crystal  symmetry  system  functional  remark  result
B-tantalum pentoxide  -  +2% biaxial strain in the (100) plane  LDA  -  m$_{e}$* 1.23 m_e
CS2  P42/mnm  at 4 GPa  HSE06+D3  -  V/N 20.9 Å^3/atom
CaMnRuGe2  I-4m2  spins parallel  PBEsol  -  calculated energy band gap 0.00 eV
MgIn$_{2}$SnO$_{6}$  P$\bar{3}$m1, trigonal  -  r2SCAN+D3(BJ)  -  m$_{e}$* 0.18 m_e
V$_{2}$Se$_{5}$  Pmmn, orthorhombic  -  r2SCAN+D3(BJ)  -  unit cell dimension a 4.446 angstrom; unit-cell parameter b 14.59 angstrom; unit-cell edge length c 6.107 angstrom; ρ$_{calc}$ 4.165 g/cm3; nearest-neighbor distance averaged over all atoms 2.256 angstrom
Ni$_{3}$Co$_{2}$  C2/c, monoclinic  -  MACE-MPA-0 (machine-learned potential)  -  V/N 10.9 Å^3/atom
Li$_{8}$TeSe$_{3}$O$_{16}$  P2, monoclinic  -  LDA  -  V/N 9.7 Å^3/atom
CuAu-ordered InGaSb2  P-4m2  -  r2SCAN  -  total-energy difference E − E_R$\bar{3}$m -233.7 meV/atom
Ti3NbAl2  P4/mmm  -  r2SCAN  -  ρ$_{calc}$ 4.837 g/cm3; nearest-neighbor distance averaged over all atoms 2.779 angstrom; unit cell dimension a 3.257 angstrom; unit-cell edge length c 9.402 angstrom; average nearest-neighbor distance at the 14-coordinate Nb site 2.957 angstrom
HfTaNb  P3m1, trigonal  -  r2SCAN  -  V/N 19.4 Å^3/atom
vanadium dioxide  Cmcm, orthorhombic  +2.25% biaxial strain in the (001) plane, other dimensions held  r2SCAN  doubtful: the run may have ended in a false, metastable or unconverged electronic or spin state  nearest-neighbor distance averaged over all atoms 1.771 angstrom; shortest bond length from V to its first coordination sphere 1.678 angstrom; longest V–neighbour distance in the first coordination sphere 2.045 angstrom
C$_{32}$H$_{34}$N$_{2}$O$_{2}$S$_{2}$  P$\bar{1}$, triclinic  at 3 GPa  r2SCAN+D3(BJ)  -  softest optical mode frequency at q = 0 (negative if unstable) 49.72 1/cm
Lu$_{2}$InGaC$_{2}$O$_{2}$  P3m1, trigonal  -  PBEsol  -  Debye temperature derived from elastic moduli 423.3 K
SrTeWO$_{6}$  P3, trigonal  -  HSE06  -  V/N 15.4 Å^3/atom
Ba$_{2}$BiPO$_{6}$  Fm$\bar{3}$m, cubic  -  PBEsol  -  V/N 13.4 Å^3/atom
AgAu$_{2}$CuIn$_{2}$  P3m1, trigonal  -  PET-OMat-S (machine-learned potential)  without LO-TO splitting  ω$_{max}$(Γ) 156 1/cm
LuS$_{2}$  P2$_{1}$/c, monoclinic  -  r2SCAN  doubtful: it includes the strain energy of another functional's geometry  formation enthalpy -1.87 eV per atom
Ag$_{7}$Cu  P4/mmm, tetragonal  -1% biaxial strain in the (110) plane  EAM (force field)  -  strain-induced change in total energy 0.965 meV/atom; average of the two in-plane principal stresses (tension taken as positive) -0.971 GPa
FeIrCuZn  F$\bar{4}$3m, cubic  -  LDA  doubtful: the average over energy may be far from the value at the Fermi level itself, and can even change the other way  density of states within about 0.2 eV of the Fermi energy 0.780 states/eV per atom
Cr$_{5}$Mo$_{2}$  I4/mmm, tetragonal  -  PET-OMat-S (machine-learned potential)  -  softest optical mode frequency at q = 0 (negative if unstable) 99.46 1/cm
CrPt$_{2}$Cd  P4/mmm, tetragonal  on the lattice of CrPt2Ag  r2SCAN  -  density of states within about 0.4 eV of the Fermi energy 0.645 states/eV per atom; Hill shear modulus 77.97 GPa; Hill Young's modulus E$_{H}$ 206.9 GPa; max. atomic spin moment m$_{s}$ 2.889 Bohr magnetons; ν$_{VRH}$ 0.327; longitudinal wave speed c$_{L}$ in a polycrystal 4.476 km s⁻¹
VMnCo$_{4}$Ga$_{2}$  R3m, rhombohedral  R3m order with 75% unlike pairs  PBEsol  -  formation enthalpy -0.27 eV per atom
Ni5Cu2Sn  I4/mmm  -  PBEsol  without LO-TO splitting  ω$_{max}$(Γ) 282 1/cm
SrLa$_{2}$PbO$_{6}$  R$\bar{3}$, rhombohedral  -  HSE06  -  V/N 16.6 Å^3/atom
zinc-blende ZnPo  -  -  PET-MAD-S 1.6 (machine-learned potential)  -  incompressibility 42 GPa
InGa$_{6}$As$_{7}$  R3m, rhombohedral  -  r2SCAN  -  V/N 23.6 Å^3/atom
Sr$_{3}$MoS$_{6}$  C2/m, monoclinic  -  r2SCAN  -  formation enthalpy -1.47 eV per atom
BaCoBi2  Cmcm  no spin  r2SCAN  -  density of states within about 0.4 eV of the Fermi energy 0.714 states/eV per atom; total energy with respect to the ferromagnetically initialised solution 210.2 meV per Co atom
platinum disulfide  R$\bar{3}$m, rhombohedral  -  evGW0@PBEsol  -  calculated minimum vertical band gap 2.274 eV
C$_{8}$H$_{6}$BrN$_{3}$O$_{2}$  P$\bar{1}$, triclinic  +2.4% biaxial strain in the (001) plane  HSE06+D3(BJ)  -  calculated energy band gap 3.79 eV
AlB$_{4}$N$_{5}$  I$\bar{4}$, tetragonal  -  HSE06+BSE  -  BSE refractive index at 589 nm 2.172
WMn4Al  F-43m  -  MACE-MPA-0 (machine-learned potential)  -  Hill shear modulus 81.79 GPa; Hill Young's modulus E$_{H}$ 218.6 GPa; stiffness matrix element C11 316.8 GPa; stiffness matrix element C12 175.8 GPa; stiffness matrix element C44 90.31 GPa; ν$_{VRH}$ 0.336